Task: estimate the GGA-PBEsol result for tetragonal Ba2CaSbBr2Cl (P4/mmm, no. 123).
Answer: B0 27 GPa

Q: What does GGA-PBEsol give for orthorhombic Ge2Sn2Si3C (Amm2, no. 38)?
A: The atomic volume is 21.3 Å3/atom.

Task: estimate the MACE-MPA-0 (machine-learned potential) result for monoclinic Cs4Cd2Se3S (Cm, no. 8).
Answer: transverse elastic wave velocity in the polycrystal 1.168 km/s and elastic Debye temperature θD 115.0 K

Q: What does GGA-PBEsol give for PtCd2In (P4/mmm)?
A: The intrinsic resistivity at 300 K is 9.9 μΩ-cm.

Q: What does DFT-LDA give for tetragonal TiNbGe2As2 (P4mm, no. 99)?
A: The atomic volume is 16.0 Å3/atom.

Q: What does r2SCAN+D3(BJ) give for Pt3Te5Se (R3)?
A: The density of states within about 0.4 eV of the Fermi energy is 0.355 states/eV per atom, the maximum zone-centre vibrational frequency of the computational cell is 178.8 cm-1 and the mixing energy relative to PtSe2 and PtTe2 in the P-3m1 structure is 10.17 meV/atom.

Q: What does rVV10 give for tetragonal LaZnSi (I4_1md, no. 109)?
A: The atomic volume is 22.9 Å3/atom.

Task: estimate the SevenNet-l3i5 (machine-learned potential) result for rhombohedral InAlPAs (R3m, no. 160).
Answer: lowest q = 0 optical phonon frequency ν_opt (minus sign if imaginary) 55.72 cm-1

Task: estimate the HSE06 hybrid DFT result for Pt2Si (I4/mmm) (+2.4% biaxial strain in the (100) plane, other dimensions held) (remark: without LO-TO splitting).
Answer: ω_max(Γ) 295 cm-1

Task: estimate the r2SCAN+D3(BJ) result for rhombohedral BaSb2O4 (R-3m, no. 166) (remark: without LO-TO splitting).
Answer: ω_max(Γ) 763 cm-1

Q: What does GGA-PBEsol give for cubic CuBaF3 (Pm-3m, no. 221)?
A: The Hill-averaged Poisson ratio is 0.470.

Task: estimate the PET-OMAD-S (machine-learned potential) result for monoclinic Sn3SiGe4 (Cm, no. 8) (external pressure of 1.5 GPa).
Answer: atomic volume 26.0 Å3/atom

Task: estimate the rVV10 result for Nb4S5Se3 (P3m1) (remark: without LO-TO splitting).
Answer: ω_max(Γ) 365 cm-1

Q: What does GGA-PBEsol give for Sr3GeN3 (R-3)?
A: The computed band gap is 0.26 eV.

Q: What does GGA-PBEsol give for K2NiF4-type Ba2RuO4 (I4/mmm)?
A: The heat of formation is -2.15 eV/atom.

Task: estimate the PET-OMAD-S (machine-learned potential) result for Y2Pt3PdZn2 (P3m1).
Answer: atomic volume 18.1 Å3/atom

Task: estimate the DSH+SOC result for rhombohedral Ca2In4SO7 (R3m, no. 160).
Answer: computed band gap 3.61 eV

Task: estimate the HSE06 hybrid DFT result for hexagonal ZrRu3Si2 (P6/mmm, no. 191).
Answer: density of states within about 0.2 eV of the Fermi energy 0.458 states/eV per atom, G_Hill 118.1 GPa, Hill-averaged Young's modulus 303.5 GPa, second-order elastic constant C11 367.3 GPa, second-order elastic constant C12 132.7 GPa and second-order elastic constant C13 181.7 GPa

Task: estimate the MACE-MPA-0 (machine-learned potential) result for rhombohedral CsK3Pb4O6 (R3, no. 146).
Answer: atomic volume 24.9 Å3/atom

Q: What does GGA-PBEsol give for rhombohedral Pb4SnS4Se (R-3m, no. 166)?
A: The B0 is 58 GPa.

Q: What does GGA-PBEsol give for monoclinic In4B2N4AsP (Cm, no. 8) (with the lattice vectors of Ga4B2N4AsP) (remark: doubtful: the gap is so narrow that the bands may be crossed or inverted)?
A: The computed band gap is 0.12 eV.

Task: estimate the GGA-PBEsol result for rock-salt indium monoselenide (ε_[001] = +2%, uniaxial).
Answer: lowest q = 0 optical phonon frequency ν_opt (minus sign if imaginary) 70.56 cm-1

Q: What does DD-RSH-CAM give for tetragonal NaInGeO4 (I-4, no. 82)?
A: The computed band gap is 6.46 eV.

Q: What does evGW@r2SCAN give for trigonal Zr3SSe5 (P3m1, no. 156)?
A: The computed band gap is 1.24 eV.